Simulation summary

the aqueous cleavage of the In-O bond of In(OH)2(H2O)-OZn(OH)(H2O)2 (a cluster model of an oxide of In, Ga, Zn or Sn, such as IGZO or ITO) by H3PO4 (3 additional explicit water molecules, 1 M etchant, pathway in which the metal first binds the incoming group) was studied in r²SCAN-D4/SMD//B3LYP-D4 (remark: this method missed its lab check; the metal has fewer neighbors than in many solids, so may react far more easily than its film; the metal may hold too few waters; ωB97M-V's barriers on metals are below measured ones; forms with a further bridge, which can be much lower, were left out), where its effective activation Gibbs energy at 25 °C (maximum rise above the lowest preceding minimum, reactants and off-path minima included) equals 27.1 kJ/mol.
Within optB86b-vdW, a bilayer of GaSe-type In2SSe (S-In-In-Se from the bottom) on InSe in AbbA CbbC stacking (sites labeled bottom to top, uppercase for anions and lowercase for cations, strained to the same lattice parameter) (remark: not checked against measurements; sensitive to the choice of valence shells) is found to have an energy relative to AbbA BaaB stacking of -6.88 meV per unit cell and an interlayer distance between facing atomic planes of 2.904 Å.
Within BEEF-vdW on rev-vdW-DF2 geometries, an ordered monolayer of the alcohol C12H26O (R-OH → RO* + H*, R = dodecyl, H* on a surface anion) on bare wurtzite ZnO(10-10) (remark: this kind of calculation missed its lab check; at one density or more, protons moved, so the layer isn't quite the equation's product) is found to have a packing density with the lowest energy per molecule among 2.98, 3.98 and 4.47 of 3.98 molecules/nm².
Within DD-r²SCAN, vanadium replacing Si neighboring Cl replacing C in 4H-SiC (on the quasi-cubic site of C and the quasi-cubic site of Si, net spin 3 μB at charge +1 and 2 μB at charge 0) (remark: the spin is unsure; such values missed their lab check) is found to have a Franck–Condon shift d_FC in charge state +1, from the geometry of charge state 0 of 0.52 eV, a Huang–Rhys factor for lattice relaxation after the charge-state change 0 → +1, evaluated in charge state +1 of 8.8, an accepting-mode phonon energy ħΩ for charge state +1, along the +1/0 configuration coordinate of 53 meV, a Franck–Condon shift d_FC in charge state 0, from the geometry of charge state +1 of 0.33 eV, a Huang–Rhys factor for lattice relaxation after the charge-state change +1 → 0, evaluated in charge state 0 of 5.4 and an accepting-mode phonon energy ħΩ for charge state 0, along the +1/0 configuration coordinate of 52 meV.
Ca_Zr in ZrSiO4 (I4_1/amd, #141) was studied in hybrid DFT (HSE06), where its Ca–O nearest-neighbour bond length for charge 0 equals 2.17 Å, its Δr(Ca) from the lattice site, q = 0 equals 0.21 Å, its Ca–O nearest-neighbour bond length for charge -2 equals 2.25 Å and its Δr(Ca) from the lattice site, q = -2 equals 0.00 Å.
Within DFT (r2SCAN), a Ga atom (with a share of the trapped electrons; neighbours O at 1.85, 1.87 and 1.90 Å; nearest metal Ga at 2.44 Å; 3.36 Å from the defect) at interstitial H (charge -1; as a hydroxyl; nearest metals Ga at 2.4 Å, Ga at 2.6 Å, Ga at 3.0 Å, Ga at 3.4 Å and Ga at 3.4 Å) in Ga2O3 in the amorphous phase (remark: not checked against measurements; a learned potential made the glass; metals trap two of the electrons; includes a lasting rearrangement of the glass; without the cell's charged background, about 0.2 eV higher per unit of positive charge; with the core hole its sign may differ) is found to have an initial-state Ga 1s core-level shift (CLS) from the mean Ga binding energy in the defect-free film of -0.77 eV and a ΔE_B(Ga 1s, initial state) with respect to the same site in the defect-free cell of -0.63 eV.
Within DD-RSH-CAM, Pb_Ga in ordered Ga0.25Al0.75P (P-43m, #215) (ordered alloy) (remark: this method missed its lab check) is found to have a max. stable charge state q of 1 e and a lowest stable charge state q of -1 e.
Sn_Mo in hexagonal MoTe2 was studied in r²SCAN+rVV10 with HSE06 band edges, where its zero-phonon line energy E_ZPL for capture of an electron by the defect with charge 0 equals 0.61 eV, its d_FC (electron capture, initial charge state 0) equals 0.01 eV and its emission FWHM at room temperature for electron capture in charge state 0 equals 0.07 eV.
The band of the skeletal bend at Co bonded to six C and three Ru (mixed with the skeletal bend at Ru bonded to C, O and 9 Ru; one mode per cell) at the reacting site after the step CoCp(CO)2 → Co(C5H5)(CO)* + CO* on Ru(0001) with no preadsorbed species (1.0 nm² supercell) was studied in r²SCAN+rVV10 (remark: such values missed their lab check in r2SCAN+rVV10; the product may have lower forms), where its harmonic wavenumber equals 464 cm^-1 and its ν̃_harm with H replaced by ²H equals 463 cm^-1.
Within hybrid DFT (HSE06), the Al_Si–Al_Si center in Si2N2O (Cmc2_1, #36) (most stable configuration of each charge state) (remark: not checked against measurements) is found to have an Ω_rel for q = -1 with E_F at the valence-band maximum of 14.7 Å^3 and a relaxation volume at charge -1, Fermi level at the bottom of the conduction band of 5.4 Å^3.
cubic SrTiO3:H (Pm-3m) with H_O on 1.23% of O sites, 6.2×10²⁰ cm⁻³ (periodic neutral impurities, r2SCAN lattice of the undoped host, spin-orbit coupling neglected) was studied in LAK on r²SCAN geometries (remark: not checked against measurements), where its free-electron count per dopant equals 1.
the reaction Co(tmeda)Cl2* → Co(CH3N(CH3)CH2CHN(CH3)CH3)Cl2* + H* on Si-terminated CoSi2(111) precovered with 6.1 I per nm² (1.49 nm² cell, tmeda: tetramethylethylenediamine) was studied in rev-vdW-DF2 (remark: this method missed its lab check on clean surfaces' barriers; the barrier may be too high, as the path starts above the reactants' lowest state; the layer rearranges into a higher form than its reference, and a lower one may exist; the search may have missed a lower arrangement of the layer), where its saddle-point energy with respect to the gaseous reactant equals 1.94 eV.
Within TASK, interstitial H near the interface of SiO2 on 4H-SiC(11-20) (2.2 Å into the amorphous SiO2 from interface 1, bonded to 1 O at charge +1, bonded to 1 O at charge -1) (remark: one site in one model; one charge is only metastable; includes a wider rearrangement of the stack; the defect moves or rebonds away from this site; the H stays a proton, with its electrons on the stack's own atoms; its depth differs with its charge; the same calculation in HSE06 missed its lab check) is found to have a trap energy E_T − E_V for the +1/0 transition, with E_V of 4H-SiC of 3.85 eV.
The etch step (*Ge)2(*GeI)GeI + I(g) → (*Ge)2GeI2 + *GeI• (I• breaking the Ge-Ge dimer bond) on Ge(100)-(2×1), with one I on each dimer atom (1.28 nm² cell) was studied in r²SCAN+rVV10 (remark: its electronic state is in doubt), where its ΔE_ZPE for the barrier measured from the adsorbed state equals -0.02 eV.
Within binary-encounter-Bethe (BEB) theory on Hartree-Fock orbitals with an ωB97M-V threshold, gaseous GeEt3Cl (name: chlorotriethylgermane) (remark: this method missed its lab check) is found to have a maximum total electron-impact ionization cross section of 23.0 Å².
Within PBEsol ΔSCF on HSE06 geometries, an O atom (bonded to 1 H at 1.05 Å and 2 Al at 1.77 to 1.81 Å; bonded to the added H; 0.6 Å into the amorphous Al2O3 from the interface) at an O vacancy with added H (charge +3; 0.6 Å into the amorphous Al2O3 from the interface) in a stack of amorphous Al2O3 on amorphous SiO2 (remark: atoms' shifts narrowly missed their lab check; one small model of the interface; includes a wider rearrangement of the stack; atoms move off their sites; the passivant doesn't stay bonded at the defect) is found to have an O 1s core-level shift with respect to the mean binding energy in the interior of a-Al2O3 without the defect of 3.31 eV, an initial-state term of the O 1s XPS chemical shift, measured from the mean peak position within the amorphous Al2O3 layer of the model without the defect of 2.96 eV and a core-hole relaxation contribution to the O 1s chemical shift vs. the defect-free a-Al2O3 interior average of 0.35 eV.
An O atom (bonded to 2 In, 1 Ga and 1 Zn; 3.28 Å from the defect) at an O vacancy (charge +2; the missing O was bonded to 1 In, 1 Ga and 2 Zn; nearest metals Zn at 2.2 Å, Ga at 2.3 Å, Zn at 2.4 Å, In at 2.6 Å and Zn at 3.4 Å) in In-Ga-Zn oxide (amorphous, 2:1:3 metal atomic ratio) was studied in HSE06 on r²SCAN geometries (remark: such values missed their lab check; a learned potential made the glass), where its ¹⁷O C_Q equals 2.54 MHz.
Within r²SCAN+rVV10, the ligand transfer F* + AlCl(CH3)2 → CH3* + AlFCl(CH3), which hands CH3 to the added Al atom (originally bonded to 5 F; already with 1 CH3 in place of as many F) on α-AlF3(01-12) carrying one AlF3 adspecies (surface unit cell of 1.92 nm²) (remark: the saddle covers only part of the step) is found to have a r(C-Al) at the TS, bond formed of 2.87 Å, a r(Al-F) at the TS, bond formed of 1.84 Å, an aluminum-carbon distance in the transition-state geometry, for the bond that breaks of 1.99 Å, a F–Al distance at the saddle point, shorter of two bonds broken by the reaction of 1.76 Å, a F–Al distance at the saddle point, longer of two bonds broken by the reaction of 3.49 Å and an ω_imag at the TS, lower bound on its absolute value of 57 cm^-1.
An O atom (bonded to 3 In at 2.05 to 2.22 Å) in In2O3 in the amorphous phase (pristine, quenched model 6) was studied in r²SCAN with semicore states (remark: such values missed their lab check; a learned potential made the glass), where its ¹⁷O C_Q equals 4.09 MHz.
Within r²SCAN+rVV10, the band of the antisymmetric Mo-O stretch of O bonded to Hf and Mo (2 modes per cell) at the reacting site before the step O-MoO2Cl* + H2O → O-MoO2(OH)* + HCl (earlier: MoO2Cl2 binds at O-H and loses Cl as HCl) on hydroxylated monoclinic HfO2(-111), with 2.3 terminal OH and 2.3 bridging OH per nm² (1.3 nm² cell) (remark: not checked against measurements) is found to have an out-of-plane IR intensity per cell of 22 km/mol.
Within r²SCAN on HSE06 geometries, the Y_Zr–Al_Zr center in ordered Hf0.5Zr0.5O2 (Pc, #7) (polar orthorhombic phase, Hf and Zr in alternate (001) planes, charge -1, spin 1/2, about C1 symmetry, nucleus: Al with 6 O at 1.91 to 2.01 Å, part of the defect, 1.91 Å from the atom with the most spin) (remark: this charge is never the stable one; the isotropic part lacks core polarization) is found to have a ²⁷Al isotropic hyperfine coupling constant of -26.8 MHz and an axial part b of the aluminum-27 hyperfine interaction (A∥ = A_iso + 2b) of 0.80 MHz.
a single Co adatom on Cu(111) with Bi in a quarter of its top layer was studied in transition-state theory on PBEsol with r²SCAN+rVV10's prefactor (remark: not checked against measurements; the added element's arrangement is assumed; the prefactor is assumed, and may be tenfold off), where its k_ex per path, adatom ↔ surface atom (T = 25 °C) equals 0.11 s⁻¹, its k_ex per path, adatom ↔ surface atom (T = 100 °C) equals 54 s⁻¹, its k_ex per path, adatom ↔ surface atom (T = 250 °C) equals 62000 s⁻¹ and its k_ex per path, adatom ↔ surface atom (T = 400 °C) equals 3.1e+06 s⁻¹.
Within binary-encounter-Bethe (BEB) theory on G0W0 levels//ωB97X-D3(BJ), gaseous SO(OH) (name: hydroxooxosulfur) (remark: not checked against measurements) is found to have a Maxwellian EII rate coefficient at kT_e = 2 eV of 1.2e-16 m³/s, a Maxwellian EII rate coefficient at kT_e = 3 eV of 9.7e-16 m³/s, a Maxwellian EII rate coefficient at kT_e = 5 eV of 6.8e-15 m³/s and a Maxwellian EII rate coefficient at kT_e = 10 eV of 3.9e-14 m³/s.
Atomic site-swapping disorder in AlCo (Pm-3m, #221) (S = 0.51 on a scale from 0 (random) to 1 (ordered), ferromagnetic start, static atoms, directional average, majority and minority spin currents in parallel) was studied in PBEsol + Kubo-Greenwood (remark: not checked against measurements; spin mixing could raise it; functionals differ widely on it; a cell changed shape, which a film might not allow), where its residual resistivity ρ_0 equals 145 micro-ohm cm.
Within harmonic transition-state theory on r²SCAN+rVV10//rev-vdW-DF2, splitting of chemisorbed CH2CHCHCH into adsorbed CHCHCHCH and a hydrogen adatom on Al-terminated Ni2Al3(10-11) (remark: the same calculation in rev-vdW-DF2 missed its lab check on barriers) is found to have a log10 of the forward rate constant in s⁻¹ at 200 °C of -1.3, a log10 of the forward rate constant in s⁻¹ at 300 °C of 1.4, a log10 of the forward rate constant in s⁻¹ at 400 °C of 3.2 and a log10(k_rev/s⁻¹) at 300 °C, per site at unit coverages of 3.1.
the reaction Ni(tmeda)Cl2* → Ni(CH3N(CH3)CH2CHN(CH3)CH3)Cl2* + H* on Al/Ni-terminated NiAl(110) precovered with 7.3 CH3 per nm² (1.64 nm² cell, tmeda: tetramethylethylenediamine) was studied in harmonic transition-state theory on RPBE//rev-vdW-DF2 (remark: may be too fast, as any rise to the separated fragments isn't counted; may be bound too weakly, as this method favours another spin), where its log10 γ (reaction probability per gas-phase collision with the surface, no blocking by the layer, 300 °C) equals -35.7.
Within r²SCAN+rVV10, the reaction Si-CH3 + H2S → Si-SH + CH4 of one molecule with one Si-CH3 bond in OSG network (SiCOH) of composition Si22C22O33H66 with as many CH3 groups as silicon atoms (for the bond with the lowest-lying transition state identified) (remark: barely checked against measurements; the glass is a bond-switching model; probably about 0.2 eV too low, to judge by coupled cluster on molecules) is found to have an activation energy relative to the molecule's lowest-energy state next to the bond of 2.18 eV.
Within HISS, V_Ge near the Al2O3/Ge(001) interface (interface 1 (upper (001) face of Ge, against Al2O3), 3.3 Å into the Ge, site coordinated by 4 Ge, E_F at VBM of Ge, Ge reference) (remark: one site in one model; includes a wider rearrangement of the stack; its rebonding leaves an atom further out short of a bond; not converged with the cell's size; not checked against measurements) is found to have a ΔH_f (q = 0) of 2.29 eV.
Y_Ge in α-quartz GeO2 (P3_121, #152) (charge +2, spin 3/2, about C1 symmetry, nucleus: O with 1 Ge at 1.71 Å and 1 Y at 1.98 Å, 2.96 Å from the atom with the most spin) was studied in r²SCAN on HSE06 geometries (remark: a lower, rearranged state exists; a state with opposed spins is lower; the ground state is unsure; in a test radical the isotropic part was over 25% off the all-electron value), where its isotropic hyperfine interaction with the oxygen-17 nucleus equals -4.32 MHz and its A_dip(¹⁷O) (A∥ = A_iso + 2A_dip) equals -4.43 MHz.
a shorted capacitor of wurtzite AlN (0001) between Ru(0001) electrodes (8 cation planes thick, hcp Ru strained to fit the film, abrupt single-domain model, with 2/3 N added for each outermost cation at its top interface, polarized toward the top interface) was studied in PBEsol on r²SCAN+rVV10 geometries (remark: the same calculation in HSE06 missed its lab check), where its electron barrier Φ_e at the interface with negative bound polarization charge equals 2.58 eV, its electron SBH at the interface on the head side of the polarization vector equals 2.54 eV, its hole Schottky barrier height with polarization pointing away from the interface equals 1.64 eV and its hole Schottky barrier height with polarization pointing toward the interface equals 1.68 eV.
The etch step *GaF2 + F2(g) → *GaF2-F + F (on 1 P), where F is shared with Ga (F2 splitting its F-F bond; once the site has reacted with 2 F2) on clean GaP(110) surface (1.25 nm² supercell) was studied in transition-state theory on RPBE//r²SCAN+rVV10 (remark: not checked against measurements; a barrierless path may exist; a higher saddle may lie on the way; a lower path may exist; a surface atom is also pulled from its site; the molecule first splits at other atoms; the saddle covers only a later part of the step), where its log10(k/s⁻¹) for barrier crossing from the start of the reaction path at 25 °C equals 2.7, its log10(k/s⁻¹) for barrier crossing from the start of the reaction path at 250 °C equals 6.9 and its log10(k/s⁻¹) for barrier crossing from the start of the reaction path at 600 °C equals 9.2.
interstitial H near the interface of Al2O3 on Si(001) (0.2 Å into the amorphous Al2O3 from interface 1, the upper (001) face of Si against Al2O3, bonded to 1 O at charge +1, bonded to 1 Si at charge -1) was studied in hybrid DFT (HSE06) (remark: one site in one model; includes a wider rearrangement of the stack; not converged with the cell's size; its depth differs with its charge; this method missed its lab check), where its E_t − E_v (+1/-1), Si equals 0.73 eV, its (+1/-1) charge transition level below the CBM of Si equals 0.39 eV, its E(+1/-1) − E_V, with E_V of amorphous Al2O3 equals 2.94 eV and its E_c − E(+1/-1), amorphous Al2O3 equals 2.50 eV.